Simulation summary

crystal, symmetry, case, functional, result
CuZr8(001) slab, "I4/mmm, tetragonal", 6.3 Å slab, PBEsol, electronic density of states near the Fermi level (within about 0.2 eV) 1.367 states/eV per atom
ordered Ba0.5Sr0.5Pt4B, "P6/mmm, hexagonal", -, r2SCAN, electronic density of states near the Fermi level (within about 0.4 eV) 0.480 states/eV per atom
Ag2HfRb2S4, "C222, orthorhombic", "Sr_Rb center, 1 of 8 replaced", mTASK, highest spin moment of any atom 0.232 Bohr magnetons
Cu3NbS2Te2, "Cmm2, orthorhombic", "Cl_Te center, 1 of 8 replaced", r2SCAN, unit-cell edge length a 7.921 Å; lattice parameter b 8.318 Å; c-axis length 5.703 Å; average bond length at the dopant site (4 nearest neighbors) 2.823 Å; relative change in volume per atom 0.021 %